First-principles data

elementary step Cu(CH3N(CH3)CH2CH(CH2)O)* ⟶ Cu* + CH3N(CH3)CH2CH(CH2)O* on Al-terminated θ-phase CuAl2(001) by harmonic transition-state theory on optB88-vdW//rev-vdW-DF2 (remark: the same calculation in rev-vdW-DF2 missed its lab check on barriers; the surface itself rearranges) -> log10 of the backward rate constant in s⁻¹ (300 °C, per site at unit coverages) 7.0
the Cu adatom on fcc Cu(331), ideal cut by PBEsol (remark: not checked against measurements) -> formation energy (against the bulk) 0.35 eV